Ta2Sn2O7 in C2/m, +3% biaxial strain parallel to (001), zero out-of-plane strain by HSE06 hybrid DFT => calculated minimum direct band gap 3.152 eV
GeP2O6F2 in P-3, with the lattice vectors of SnP2O6F2 by HSE06+D3(BJ) => calculated minimum direct band gap 6.938 eV